DFT results

r2SCAN meta-GGA predicts that Co4EuSrAs4 [Cmmm, no. 65] has a highest magnetic moment on any atom of 6.80 μ_B, a saturation magnetization of 0.67 T, a spin polarization ratio at the Fermi energy (absolute value) of 25 % and an energy change from FM to the most stable non-FM ordering of 5 meV per magnetic atom.

an optimally tuned hybrid (PBE-based) predicts that α-lanthanum(III) sulfide has a tuned fraction of short-range exact exchange of 29.8 % and a position variance ⟨r²⟩ − ⟨r⟩² of the tuning Wannier function of 2.63 Å².

the learned potential PET-OMATPES, at its own relaxed structure and not DFT's gives MnCoNa2O4 [Imma, no. 74] an equilibrium volume predicted by a machine-learned interatomic potential of 9.84 Å³ per atom, a formation energy from a machine learning potential at its own optimized geometries of -1.772 eV per atom and an energy relative to competing phases from a machine-learning potential at its own optimized geometries of 61 meV per atom.

r2SCAN+rVV10 predicts that Th2KSe6 [Immm, no. 71] has a calculated density of 6.34 g cm⁻³, an E_coh of 5.01 eV per atom and a density of states at the Fermi level of 0.08 per eV per atom.

r2SCAN+rVV10 gives PaPb2O4Cl [P4/mmm, no. 123] an enthalpy of formation of -2.6 eV per atom.

HSE06 hybrid DFT gives Na3KO2 [I-42d, no. 122] a calculated band gap of 3.3 eV.

r2SCAN+U+rVV10 gives V2Cs3Br9 [P-3m1, no. 164] a V/N of 32 Å³ per atom.

GGA-PBE gives InPt2Y2 [P4/mbm, no. 127] a V/N of 22 Å³ per atom.

r2SCAN meta-GGA gives AuRbI3 [C2/m, no. 12] a magnetic moment per atom of 0.0 Bohr magnetons per atom.

r2SCAN+U+rVV10 gives Co2Cl5 [C2/m, no. 12] a calculated band gap of 1.9 eV.

HSE06 hybrid DFT predicts that cubic CaZrF6 [Fm-3m] has a magnetic moment per atom of 0.0 Bohr magnetons per atom.

r2SCAN+U gives Ba2BiCoO6 [P42/mnm] a calculated density of 7.54 g cm⁻³ and a decomposition energy ΔEd (compound minus competing phases) of 20 meV per atom.

r2SCAN meta-GGA gives CdCu2Nd2 [Cmmm, no. 65] (remark: 4f levels left out) a calculated band gap of 0.0 eV.

r2SCAN+rVV10 gives VCrLiCl6 [R3, no. 146] a calculated Eg (direct) of 0.78 eV.

r2SCAN meta-GGA gives cubic rubidium lead trifluoride a modulus of rigidity of 16 GPa and an E-modulus of 43 GPa.

GGA-PBE gives CsMo3Se3 [P63/m] a V/N of 27 Å³ per atom.